Simulation summary

| Compound | Symmetry | Theory | Result |
|---|---|---|---|
| orthorhombic YPd<sub>2</sub>Zn<sub>5</sub> | Immm | DFT (r2SCAN) | imaginary part of the interband dielectric function at 3 eV 7.5; imaginary part of the interband dielectric function at 5 eV 5.8 |
| tetragonal Sc<sub>4</sub>Pd<sub>5</sub>Al | P4/mmm | DFT (r2SCAN) | imaginary part of the interband dielectric function at 0.5 eV 65; imaginary part of the interband dielectric function at 0.75 eV 23; imaginary part of the interband dielectric function at 1 eV 15; imaginary part of the interband dielectric function at 1.25 eV 11; imaginary part of the interband dielectric function at 1.5 eV 9.5; imaginary part of the interband dielectric function at 2 eV 6.8 |
| hexagonal BaCdGe | P6<sub>3</sub>/mmc | DFT (r2SCAN) | imaginary part of the interband dielectric function at 0.5 eV 4.4; imaginary part of the interband dielectric function at 0.75 eV 8.6; imaginary part of the interband dielectric function at 1 eV 12; imaginary part of the interband dielectric function at 1.25 eV 22; imaginary part of the interband dielectric function at 1.5 eV 27; imaginary part of the interband dielectric function at 2 eV 16 |
| tetragonal NbPt<sub>9</sub>Al<sub>2</sub> | P4/mmm | DFT (r2SCAN) | imaginary part of the interband dielectric function at 0.5 eV 28; imaginary part of the interband dielectric function at 0.75 eV 33; imaginary part of the interband dielectric function at 1 eV 32; imaginary part of the interband dielectric function at 1.25 eV 37; imaginary part of the interband dielectric function at 1.5 eV 34; imaginary part of the interband dielectric function at 2 eV 38 |
| BaNiRh2 | R-3m | DFT (r2SCAN) | imaginary part of the interband dielectric function at 3 eV 9.5; imaginary part of the interband dielectric function at 5 eV 5.3 |
| La2PdAg3Sn4 | P-4m2 | DFT (r2SCAN) | imaginary part of the interband dielectric function at 0.5 eV 62; imaginary part of the interband dielectric function at 0.75 eV 33; imaginary part of the interband dielectric function at 1 eV 22; imaginary part of the interband dielectric function at 1.25 eV 24; imaginary part of the interband dielectric function at 1.5 eV 18; imaginary part of the interband dielectric function at 2 eV 17 |
| cubic Zr<sub>2</sub>FeIr | Fm-3m | DFT (r2SCAN) | imaginary part of the interband dielectric function at 3 eV 16; imaginary part of the interband dielectric function at 5 eV 15 |
| La2ScNiIr2Sn3 | Amm2 | DFT (r2SCAN) | imaginary part of the interband dielectric function at 3 eV 18; imaginary part of the interband dielectric function at 5 eV 9.9 |
| orthorhombic Ca<sub>3</sub>Ni<sub>6</sub>Sn<sub>5</sub> | Immm | DFT (r2SCAN) | imaginary part of the interband dielectric function at 0.5 eV 75; imaginary part of the interband dielectric function at 0.75 eV 44; imaginary part of the interband dielectric function at 1 eV 28; imaginary part of the interband dielectric function at 1.25 eV 23; imaginary part of the interband dielectric function at 1.5 eV 17; imaginary part of the interband dielectric function at 2 eV 13 |
| rhombohedral Zr<sub>3</sub>SbS<sub>8</sub> | R-3m | r²SCAN+rVV10 | imaginary part of the interband dielectric function at 0.5 eV 0.00; imaginary part of the interband dielectric function at 0.75 eV 0.18; imaginary part of the interband dielectric function at 1 eV 0.60; imaginary part of the interband dielectric function at 1.25 eV 1.3; imaginary part of the interband dielectric function at 1.5 eV 2.0; imaginary part of the interband dielectric function at 2 eV 5.4 |
| Ag4Al5 | C2/m | DFT (r2SCAN) | imaginary part of the interband dielectric function at 0.5 eV 162; imaginary part of the interband dielectric function at 0.75 eV 96; imaginary part of the interband dielectric function at 1 eV 59; imaginary part of the interband dielectric function at 1.25 eV 37; imaginary part of the interband dielectric function at 1.5 eV 26; imaginary part of the interband dielectric function at 2 eV 16 |
| VGe2 | I4/mcm | DFT (r2SCAN) | imaginary part of the interband dielectric function at 0.5 eV 44; imaginary part of the interband dielectric function at 0.75 eV 48; imaginary part of the interband dielectric function at 1 eV 48; imaginary part of the interband dielectric function at 1.25 eV 32; imaginary part of the interband dielectric function at 1.5 eV 26; imaginary part of the interband dielectric function at 2 eV 28 |
| orthorhombic Sc<sub>5</sub>SbTe<sub>4</sub> | Immm | r²SCAN+rVV10 | imaginary part of the interband dielectric function at 0.5 eV 8.5; imaginary part of the interband dielectric function at 0.75 eV 4.2; imaginary part of the interband dielectric function at 1 eV 3.6; imaginary part of the interband dielectric function at 1.25 eV 4.2; imaginary part of the interband dielectric function at 1.5 eV 3.8; imaginary part of the interband dielectric function at 2 eV 5.1 |
| Sr4In2N | I41/amd | DFT (r2SCAN) | imaginary part of the interband dielectric function at 0.5 eV 5.4; imaginary part of the interband dielectric function at 0.75 eV 8.6; imaginary part of the interband dielectric function at 1 eV 9.6; imaginary part of the interband dielectric function at 1.25 eV 17; imaginary part of the interband dielectric function at 1.5 eV 18; imaginary part of the interband dielectric function at 2 eV 17 |
| SrNi2B2 | Cmcm | DFT (r2SCAN) | imaginary part of the interband dielectric function at 3 eV 9.3; imaginary part of the interband dielectric function at 5 eV 5.2 |
| hexagonal Hf<sub>4</sub>SiC<sub>2</sub>As | P-6m2 | DFT (r2SCAN) | imaginary part of the interband dielectric function at 0.5 eV 54; imaginary part of the interband dielectric function at 0.75 eV 33; imaginary part of the interband dielectric function at 1 eV 23; imaginary part of the interband dielectric function at 1.25 eV 21; imaginary part of the interband dielectric function at 1.5 eV 24; imaginary part of the interband dielectric function at 2 eV 18 |
| tetragonal SrRh<sub>2</sub>Ga<sub>2</sub> | P4/nmm | DFT (r2SCAN) | imaginary part of the interband dielectric function at 0.5 eV 79; imaginary part of the interband dielectric function at 0.75 eV 52; imaginary part of the interband dielectric function at 1 eV 33; imaginary part of the interband dielectric function at 1.25 eV 33; imaginary part of the interband dielectric function at 1.5 eV 27; imaginary part of the interband dielectric function at 2 eV 17 |
| orthorhombic YRhCu | Cmcm | DFT (r2SCAN) | imaginary part of the interband dielectric function at 0.5 eV 33; imaginary part of the interband dielectric function at 0.75 eV 29; imaginary part of the interband dielectric function at 1 eV 27; imaginary part of the interband dielectric function at 1.25 eV 24; imaginary part of the interband dielectric function at 1.5 eV 21; imaginary part of the interband dielectric function at 2 eV 18 |
| orthorhombic Ca<sub>2</sub>IrPdSn<sub>4</sub> | Amm2 | DFT (r2SCAN) | imaginary part of the interband dielectric function at 3 eV 12; imaginary part of the interband dielectric function at 5 eV 7.7 |
| rhombohedral Ag<sub>4</sub>SnP<sub>10</sub> | R3m | DFT (r2SCAN) | imaginary part of the interband dielectric function at 3 eV 10; imaginary part of the interband dielectric function at 5 eV 12 |
| tetragonal La<sub>2</sub>BiSb<sub>4</sub> | P-4m2 | r²SCAN+rVV10 | imaginary part of the interband dielectric function at 3 eV 15; imaginary part of the interband dielectric function at 5 eV 8.6 |
| tetragonal YCo<sub>2</sub>As<sub>2</sub> | P4/nmm | DFT (r2SCAN) | imaginary part of the interband dielectric function at 3 eV 12; imaginary part of the interband dielectric function at 5 eV 11 |
| ZrPd8Al2 | Immm | DFT (r2SCAN) | imaginary part of the interband dielectric function at 3 eV 17; imaginary part of the interband dielectric function at 5 eV 6.6 |
| orthorhombic CaPt<sub>2</sub>Al | Pmmn | DFT (r2SCAN) | imaginary part of the interband dielectric function at 0.5 eV 46; imaginary part of the interband dielectric function at 0.75 eV 25; imaginary part of the interband dielectric function at 1 eV 24; imaginary part of the interband dielectric function at 1.25 eV 24; imaginary part of the interband dielectric function at 1.5 eV 24; imaginary part of the interband dielectric function at 2 eV 13 |
| hexagonal ScAl<sub>2</sub> | P6<sub>3</sub>/mmc | DFT (r2SCAN) | imaginary part of the interband dielectric function at 0.5 eV 81; imaginary part of the interband dielectric function at 0.75 eV 49; imaginary part of the interband dielectric function at 1 eV 29; imaginary part of the interband dielectric function at 1.25 eV 29; imaginary part of the interband dielectric function at 1.5 eV 31; imaginary part of the interband dielectric function at 2 eV 31 |
| trigonal HfTi<sub>3</sub>N<sub>2</sub> | P-3m1 | DFT (r2SCAN) | imaginary part of the interband dielectric function at 0.5 eV 33; imaginary part of the interband dielectric function at 0.75 eV 23; imaginary part of the interband dielectric function at 1 eV 24; imaginary part of the interband dielectric function at 1.25 eV 20; imaginary part of the interband dielectric function at 1.5 eV 20; imaginary part of the interband dielectric function at 2 eV 18 |
| orthorhombic Ti<sub>5</sub>Si<sub>2</sub>Te<sub>2</sub> | Cmce | DFT (r2SCAN) | imaginary part of the interband dielectric function at 3 eV 11; imaginary part of the interband dielectric function at 5 eV 11 |
| orthorhombic Y<sub>3</sub>Cu<sub>8</sub>Al<sub>3</sub> | Immm | DFT (r2SCAN) | imaginary part of the interband dielectric function at 3 eV 10; imaginary part of the interband dielectric function at 5 eV 6.9 |
| Hf<sub>2</sub>TlC MAX phase | - | DFT (r2SCAN) | imaginary part of the interband dielectric function at 0.5 eV 18; imaginary part of the interband dielectric function at 0.75 eV 19; imaginary part of the interband dielectric function at 1 eV 27; imaginary part of the interband dielectric function at 1.25 eV 27; imaginary part of the interband dielectric function at 1.5 eV 18; imaginary part of the interband dielectric function at 2 eV 19 |
| Pt3Cu2Au | P-3m1 | DFT (r2SCAN) | imaginary part of the interband dielectric function at 0.5 eV 58; imaginary part of the interband dielectric function at 0.75 eV 49; imaginary part of the interband dielectric function at 1 eV 36; imaginary part of the interband dielectric function at 1.25 eV 26; imaginary part of the interband dielectric function at 1.5 eV 22; imaginary part of the interband dielectric function at 2 eV 17 |
| rhombohedral Ca<sub>2</sub>La<sub>2</sub>Rh<sub>3</sub> | R-3m | DFT (r2SCAN) | imaginary part of the interband dielectric function at 3 eV 10; imaginary part of the interband dielectric function at 5 eV 8.7 |
| LaRhIrGa2 | I-4m2 | DFT (r2SCAN) | imaginary part of the interband dielectric function at 0.5 eV 31; imaginary part of the interband dielectric function at 0.75 eV 25; imaginary part of the interband dielectric function at 1 eV 22; imaginary part of the interband dielectric function at 1.25 eV 24; imaginary part of the interband dielectric function at 1.5 eV 24; imaginary part of the interband dielectric function at 2 eV 22 |